Computed values

C4 Mg1 Si4 [P-6m2, No. 187] was studied in r²SCAN, where its formation energy equals -0.17 eV per atom. Within r2SCAN, for the best-conducting or the mean polarisation, Ta3NbS8 [Imm2] is found to have an energy of the lowest plasmon for the best-conducting or the mean polarisation of 1.12 eV. Within r2SCAN+rVV10, Bi2 O3 [Pbca, No. 61] is found to have a shear modulus of 26 GPa and a Young's modulus of 63 GPa. As measured, Bi2 O3 (β (tetragonal)) has a Young's modulus of 90 GPa (490 nm film on fused quartz, (021) oriented, nanoindentation). Within r2SCAN+U+rVV10, F8 Si1 V1 [Pmna, No. 53] is found to have a density of 3.35 g/cm³ and an energy above competing phases of 87 meV/atom. Within r²SCAN, Ag1 Al1 Cd2 Te4 [I-4, No. 82] is found to have a formation energy of -0.50 eV per atom. Co3IrGe3Sb6Te3 [R-3] was studied in r²SCAN, where its bulk modulus equals 91 GPa. Within r2SCAN+U, Ga2 K3 O12 V3 [C2/c, No. 15] is found to have a magnetic moment of 0.00 μB per atom. BeCdZn2P4 [P21] was studied in HSE06, on the structure from r2SCAN, where its electronic permittivity in HSE06 equals 12.29. Within r²SCAN, Ag2 Lu1 Pd2 [C2/m, No. 12] is found to have a volume of 17.6 Å³ per atom. Within r²SCAN, Re1 Si12 Ti3 W2 [P2, No. 3] is found to have a bulk modulus of 193 GPa. Nb1 O8 Ta1 Ti2 [P1, No. 1] was studied in r2SCAN+U, where its lowest optical vibration at Γ equals 127 cm⁻¹. Al1 B4 Y1 [Cmmm, No. 65] was studied in r²SCAN, where its magnetic moment equals 0.00 μB per atom. Cu3Ta7O19 [P63/m] was studied in r2SCANh, where its magnetic moment equals 0.00 μB per atom. Within Meep, on r2SCAN, Br2 Y1 [I4/mmm, No. 139] (gap: HSE06, wavelength: 193, period: 100, width: 30, height: 150) is found to have a wire-grid extinction ratio at 193 nm of 38.9 dB and a wire-grid transmittance at 193 nm of 18 %. Pt1 Te4(310) [P4/m, No. 83] was studied in r2SCAN+rVV10 (remark: perhaps lowered by a distortion), where its surface energy equals 0.28 J/m². Within r2SCAN+rVV10, Au1 Se2 Tl1 [I-42d, No. 122] is found to have a volume of 28.4 Å³ per atom. B4 C2 Ni4 Sc1 Zr1 [P4/mmm, No. 123] was studied in r²SCAN, where its computed band gap equals 0.00 eV. Within r2SCAN+rVV10, Ag1 Al1 Na4 Te4(101) [Pbca, No. 61] is found to have a surface energy of 0.37 J/m². Within Boltzmann equation in r2SCAN, Cd2In3GaGe2N8 [P1] (temperature: 300) is found to have a mean lattice thermal conductivity in r2SCAN at 300 K of 28.1 W/(m K), a lattice thermal conductivity in its worst direction at 300 K by the Boltzmann equation in r2SCAN of 26.41 W/(m K), a ratio of the best direction's lattice thermal conductivity to the worst's at 300 K by the Boltzmann equation in r2SCAN of 1.11, a mean width of the phonons, as a share of their frequency, at 300 K by the Boltzmann equation in r2SCAN of 0.51 % and a share of the lattice thermal conductivity that is tunnelling between modes at 300 K by the Boltzmann equation in r2SCAN of 0.34 %. Within HSE06 with independent particles, O2 Pd1 [Pbcn, No. 60] (wavelength: 248) is found to have an absorption coefficient at 248 nm on HSE06's bands of 134.72 per μm and an electronic permittivity by independent particles on HSE06's bands of 8.74. Within r²SCAN, MnPd3 [I4/mmm] is found to have a largest atomic moment of 4.23 μB, a magnetisation of 0.00 T, a size of the spin polarisation at Fermi level of 0.00 % and a lead of parallel spins over the best other order of -51 meV per magnetic atom. Experiment gives MnPd3 (phase not stated) an ordered moment of 4 μB (for Mn, neutron diffraction). Within r2SCAN+rVV10, Cs1 Nd4 Rb2 Te8 Tl1 [C2/m, No. 12] is found to have a volume of 38.8 Å³ per atom. Within r²SCAN, the (12-32) surface of Nb19Ge5 [P-3] is found to have a work function of 3.83 eV. Within HSE06, Na12Li4Al4GeTe12 [I23] is found to have a volume of 29.1 Å³ per atom. Within the bands' velocities (r2SCAN, with PBEsol's spin-orbit correction), Ag1 Hg1 Pd2 [I4/mmm, No. 139] (spin-orbit: if heavy) is found to have a plasma energy in r2SCAN of 6.24 eV. Within r2SCAN+rVV10, As3 P1 Sn3 [I2_13, No. 199] is found to have a bulk modulus of 46 GPa. S6 Tb3 Zr1 [Pnnm, No. 58] was studied in r²SCAN, where its shear modulus equals 45 GPa and its Young's modulus equals 114 GPa. ordered Ga0.2Al0.8As [R3m, No. 160] (temperature: 300) was studied in Boltzmann equation in r2SCAN, where its mean lattice thermal conductivity in r2SCAN at 300 K equals 48.4 W/(m K), its lattice thermal conductivity in its worst direction at 300 K by the Boltzmann equation in r2SCAN equals 33.16 W/(m K), its ratio of the best direction's lattice thermal conductivity to the worst's at 300 K by the Boltzmann equation in r2SCAN equals 1.69, its mean width of the phonons, as a share of their frequency, at 300 K by the Boltzmann equation in r2SCAN equals 0.30 % and its share of the lattice thermal conductivity that is tunnelling between modes at 300 K by the Boltzmann equation in r2SCAN equals 0.00 %. Within r2SCAN+U, delafossite AgCoO2(01-18) [R-3m, No. 166] (without spin polarization) is found to have a surface energy of 1.69 J/m². Within r2SCAN+rVV10, Al1 As2 Ga1 Si2 [P6_3mc, No. 186] is found to have a computed band gap of 1.32 eV. Within r2SCAN+rVV10, harmonic, Al6 B7 N7 Se6 Si6 [P3, No. 143] is found to have a lowest optical phonon at Γ (negative if imaginary) by r2SCAN of 2 cm⁻¹, a highest phonon at Γ without the LO shift by r2SCAN of 1413 cm⁻¹, a lowest phonon among the waves that double the cell (negative if imaginary) by r2SCAN of -4 cm⁻¹ and a top of the phonon spectrum by r2SCAN of 1534 cm⁻¹. Be1 Si1 Te2 [R3m, No. 160] was studied in r2SCAN+rVV10, where its density equals 4.68 g/cm³, its energy above competing phases equals 189 meV/atom, its cohesive energy equals 3.51 eV/atom and its states at Fermi level equals 0.07 per eV per atom.